Computed values

GaAs0.75P0.0625Sb0.1875/In0.3125Al0.6875As0.6875P0.3125 on In0.6875Al0.3125P(001) was studied in HSE06 with spin–orbit coupling, where its CBM of the second layer relative to the first layer equals 0.335 eV, its VBM of the first layer relative to the second layer equals 0.653 eV, its theoretical Eg(first layer) equals 0.951 eV and its theoretical Eg(second layer) equals 1.940 eV.
Within HSE06 with spin–orbit coupling, the In0.625Al0.1875Ga0.1875P–AlAs0.1875P0.8125 heterointerface (substrate: GaAs0.8125P0.1875(001)) is found to have a CBM of the second layer relative to the first layer of -0.434 eV, a VBM of the first layer relative to the second layer of 0.329 eV, a theoretical Eg(first layer) of 2.040 eV and a theoretical Eg(second layer) of 1.935 eV.
the Al0.75Ga0.25N–Al0.125Ga0.875N heterointerface (substrate: AlN(0001)) was studied in HSE06 with spin–orbit coupling (remark: this method failed a lab check: barrier for holes), where its VBM of the first layer relative to the second layer equals -0.646 eV.
Mg on InP(110) was studied in DFT-r2SCAN, where its γ_int equals -0.48 J m⁻².
Within r2SCAN+rVV10, the BeAl2O4(101)/In(101) interface is found to have a vertical distance across the interface of 1.73 Å.
a-Zr0.6Hf0.4O2 on a GaN substrate was studied in dielectric-dependent PBE0 (remark: a learned potential made the glass), where its theoretical Eg (insulator) equals 5.632 eV.
Within DFT-r2SCAN, a-Sc0.5Si0.5O1.07N0.46 on a 4H-SiC substrate (remark: a learned potential made the glass) is found to have a gate insulator density ρ_ins of 3.062 g/cm³ and an insulator's high-frequency relative permittivity ε∞ of 3.646.
Within r2SCAN+rVV10 with HSE06 band edges, AlP(110) (F-43m) covered by Ca3VN3(001) (Cmcm) is found to have a VBM of the film relative to the substrate of 0.55 eV and a CBM of the film relative to the substrate of 0.19 eV.